Computed values

transition-state theory on r2SCAN+rVV10 (no better than guessing on published processes) predicts that the initial uptake of MoCl5 after the inhibitor acetic acid (100 Pa; a layer with a one-molecule gap in each cell wherever it stays) on disordered RuO2 layer on Ru(0001), with 3.8 OH per nm² (a model of ruthenium's native oxide) versus amorphous SiO2 with 4.1 OH per nm² (p$_{precursor}$ = 10 Pa) (remark: this method missed its lab check on sticking probabilities; first steps on ideal surfaces, not a film's selectivity; one patch of a glass that a learned potential made; the slab has a lower form; this approach missed its lab check on selectivity; uptake on oxidised Ru is rough) has a base-10 logarithm of the oxidized-Ru-to-SiO$_{2}$ uptake rate ratio at 250 °C of 6.4.